formula  symmetry  system  theory  result
TiPtNi2Si4  Pm  -0.8% biaxial strain in the (001) plane  PBE  longest Ni bond length in the first coordination shell 2.730 Å; out-of-plane strain ε⊥ for the (001) orientation 0.955 %
orthorhombic Co3NiSi8  #47  [100] axis strained uniaxially by +3%  PBE  longest Ni bond length in the first coordination shell 2.355 Å; mean transverse normal strain -0.840 %
Pt2Ni3Cu5  C2/m  +3% uniaxial strain along [100]  PBE  longest Ni bond length in the first coordination shell 2.667 Å; mean transverse normal strain -0.893 %
orthorhombic CoNi3Si8  #65  [010] axis strained uniaxially by +0.8%  PBEsol  longest Ni bond length in the first coordination shell 2.339 Å; mean transverse normal strain -0.299 %
orthorhombic PtNiGeSi  #31  [010] axis strained uniaxially by +2%  PBE  longest Ni bond length in the first coordination shell 3.140 Å; mean transverse normal strain -0.791 %
monoclinic Ni3Sn2Sb2  #12  [001] axis strained uniaxially by -1.5%  LDA  longest Ni bond length in the first coordination shell 2.817 Å; mean transverse normal strain 0.507 %
orthorhombic PdNiGe2  #31  [001] axis strained uniaxially by +4.5%  PBEsol  longest Ni bond length in the first coordination shell 2.951 Å; mean transverse normal strain -1.582 %
orthorhombic NiVAs2  #31  [100] axis strained uniaxially by +0.8%  PBEsol  longest Ni bond length in the first coordination shell 2.932 Å; mean transverse normal strain -0.244 %
orthorhombic Fe2CoPdNi4  #47  -  PBEsol  longest Ni bond length in the first coordination shell 2.564 Å
monoclinic NiAl  #12  biaxial ε∥ = -1%, (010) plane  r2SCAN  longest Ni bond length in the first coordination shell 2.728 Å; out-of-plane strain ε⊥ for the (010) orientation 0.953 %
monoclinic Pd2Ni6GeSi7  #6  [010] axis strained uniaxially by -0.75%  PBEsol  longest Ni bond length in the first coordination shell 2.839 Å; mean transverse normal strain 0.289 %
monoclinic CoPd2NiGe4  #6  [001] axis strained uniaxially by +1.5%  LDA  longest Ni bond length in the first coordination shell 2.886 Å; mean transverse normal strain -0.531 %
orthorhombic CoNiGeSi  #26  [010] axis strained uniaxially by +1.5%  PBEsol  longest Ni bond length in the first coordination shell 2.774 Å; mean transverse normal strain -0.545 %
orthorhombic Ni3Cu3Sn2  #25  [001] axis strained uniaxially by +3.6%  PBE  longest Ni bond length in the first coordination shell 2.947 Å; mean transverse normal strain -1.261 %
orthorhombic Ru3Ni  #47  biaxial ε∥ = +2%, (001) plane  PBEsol  longest Ni bond length in the first coordination shell 2.694 Å; out-of-plane strain ε⊥ for the (001) orientation -1.178 %
Pt2Ni6GeSi7  Pm  at 10 GPa  PBE  longest Ni bond length in the first coordination shell 2.799 Å; change in cell volume -5.253 %